Simulation summary

- Al3B3N3P2As (space group P1): PET-OMat-S (machine-learned potential) lowest zone-center optical phonon frequency (negative if imaginary) 118.2 cm⁻¹
- V4Ru3Co (space group P4/mmm): SevenNet-0 (machine-learned potential) lowest zone-center optical phonon frequency (negative if imaginary) 55.68 cm⁻¹
- CdBr2, atomically thin sheet: LDA lowest zone-center optical phonon frequency (negative if imaginary) 80.52 cm⁻¹
- CaMgGe (space group P-62m): GGA-PBEsol lowest zone-center optical phonon frequency (negative if imaginary) 112.6 cm⁻¹, reflectivity R(λ = 589 nm) 60.59 %, refractive index at a wavelength of 589 nm 4.198, 589 nm extinction coefficient 3.948, refractive index at a wavelength of 193 nm 0.808, 193 nm extinction coefficient 1.802
- TaRh2Al5 (space group I4/mmm): GGA-PBEsol lowest zone-center optical phonon frequency (negative if imaginary) 111.8 cm⁻¹
- GeO2 (space group P21/c): r²SCAN lowest zone-center optical phonon frequency (negative if imaginary) 18.43 cm⁻¹
- Ca7As3O2 (space group I4/mmm): MACE-MPA-0 (machine-learned potential) lowest zone-center optical phonon frequency (negative if imaginary) 55.60 cm⁻¹
- ordered Ge0.9Si0.1 (space group I-4): PET-OMAD-S (machine-learned potential) lowest zone-center optical phonon frequency (negative if imaginary) 91.10 cm⁻¹
- Co6AgCu (space group C2/m): SevenNet-0 (machine-learned potential) lowest zone-center optical phonon frequency (negative if imaginary) 100.3 cm⁻¹
- CoPt7 (space group Fm-3m): SevenNet-0 (machine-learned potential) lowest zone-center optical phonon frequency (negative if imaginary) 42.44 cm⁻¹
- Tl2GeBr3Cl2I (space group Cm): PET-OMat-S (machine-learned potential) lowest zone-center optical phonon frequency (negative if imaginary) 19.06 cm⁻¹
- SrAg4Sn (space group F-43m): GGA-PBEsol lowest zone-center optical phonon frequency (negative if imaginary) 44.61 cm⁻¹
- NaAlSi (space group P4/nmm), -1% biaxial strain in the (001) plane: PET-OMat-S (machine-learned potential) lowest zone-center optical phonon frequency (negative if imaginary) 118.9 cm⁻¹
- Sn2Se3 (space group C2/c): PET-OMat-S (machine-learned potential) lowest zone-center optical phonon frequency (negative if imaginary) 33.07 cm⁻¹
- ZrMn6GaPb5 (space group P-6m2): SevenNet-0 (machine-learned potential) (remark: not the ground state) lowest zone-center optical phonon frequency (negative if imaginary) 25.61 cm⁻¹
- LaFe7O12 (space group Im-3): MACE-MPA-0 (machine-learned potential) lowest zone-center optical phonon frequency (negative if imaginary) -54.19 cm⁻¹
- SrCa4Mg (space group P4/mmm): GGA-PBEsol lowest zone-center optical phonon frequency (negative if imaginary) 59.47 cm⁻¹
- Ta2FeIr2NiZn2 (space group P-4m2): PET-OMat-S (machine-learned potential) lowest zone-center optical phonon frequency (negative if imaginary) 101.5 cm⁻¹
- CSe2 (space group P42/mnm), at 0.5 GPa: PET-OMAD-S+D3(BJ) (machine-learned potential) lowest zone-center optical phonon frequency (negative if imaginary) 35.86 cm⁻¹
- HgCdSTe (space group R3m), +1% biaxial strain in the (0001) plane: Stillinger-Weber (force field) lowest zone-center optical phonon frequency (negative if imaginary) 55.59 cm⁻¹
- InNiGaF6 (space group P312): GGA-PBEsol lowest zone-center optical phonon frequency (negative if imaginary) 56.60 cm⁻¹
- Cu2CaGeS2Se2 (space group C2): MACE-MPA-0 (machine-learned potential) lowest zone-center optical phonon frequency (negative if imaginary) 51.82 cm⁻¹
- Pb3Zn3S2Te4 (space group P4mm): PET-OMat-S (machine-learned potential) lowest zone-center optical phonon frequency (negative if imaginary) -148.8 cm⁻¹
- Ga5AlN3As3 (space group Cm): PET-MAD-S 1.6 (machine-learned potential) lowest zone-center optical phonon frequency (negative if imaginary) 63.20 cm⁻¹
- NbVS5 (space group P4/nmm): PET-MAD-S 1.6 (machine-learned potential) lowest zone-center optical phonon frequency (negative if imaginary) -64.93 cm⁻¹
- La3AuN3 (space group P4/mmm): GGA-PBEsol lowest zone-center optical phonon frequency (negative if imaginary) 81.64 cm⁻¹
- Nb2Co3NiSi4 (space group P-4m2): PET-OMat-S (machine-learned potential) lowest zone-center optical phonon frequency (negative if imaginary) 98.89 cm⁻¹
- Ta3VRh2 (space group Fmm2): GGA-PBEsol lowest zone-center optical phonon frequency (negative if imaginary) 94.50 cm⁻¹
- HgF (space group I4/mmm): HSE06+D3 lowest zone-center optical phonon frequency (negative if imaginary) 35.52 cm⁻¹
- BaSrHf2O6 (space group R3m): SevenNet-0 (machine-learned potential) lowest zone-center optical phonon frequency (negative if imaginary) -104.5 cm⁻¹
- Mn5Ga2Al (space group I4/mmm): GGA-PBEsol (remark: not the ground state) lowest zone-center optical phonon frequency (negative if imaginary) 165.8 cm⁻¹
- PtAgCuAl (space group Pmmm): EAM (force field) (remark: doubtful: it relaxed to a cell whose proportions differ from the given one's by over 8%) lowest zone-center optical phonon frequency (negative if imaginary) 106.7 cm⁻¹